Simulation summary

Within G₀W₀@r2SCAN, SrBiCdFeO6 (Pc) is found to have a minimum spin-conserving direct band gap (r2SCAN+G0W0) of 1.08 eV, an exchange splitting of the conduction band minimum from G0W0 on top of r2SCAN of 0.00 eV, a r2SCAN+G0W0 band gap of 1.08 eV and a spin splitting ΔE_VBM (G₀W₀/r²SCAN) of 0.00 eV.